When one He atom in amorphous Y2O3 network (deepest energy well in a single cell, centered 2.35 Å from the closest atom of the undisturbed matrix, with a closest contact of 2.45 Å between He and Y) is calculated with r2SCAN on r2SCAN+rVV10 geometries (remark: not checked against measurements; a learned potential made the glass), the solution energy (from the free gas, negative if bound) is 0.32 eV.